Simulation summary

When interstitial K in Bi12GeO20 (I23) is calculated with a hydrogen-like model (on r2SCAN's band mass) (remark: a hydrogen-like estimate), the donor depth below E<sub>c</sub> is 0.01 eV and the deepest defect transition level, from the nearer of the VBM and CBM is 0.01 eV.
We ran r2SCAN on Sc<sub>2</sub>GeS (R-3m) and found that its ρ is 4.15 g/cm3, its decomposition energy (negative if stable) is 24 meV/atom, its cohesive energy is 5.23 eV per atom and its density of states at the Fermi energy is 0.20 per eV per atom.
When CaV<sub>4</sub>O<sub>10</sub> (Pmm2) is calculated with r2SCAN+U, the ρ is 3.45 g/cm3 and the decomposition energy (negative if stable) is 39 meV/atom.
When a neutral Se vacancy in YBiSe3 (R3m) is calculated with HSE06+D3, the vacancy-induced Δμ<sub>tot</sub> is 0.00 μB.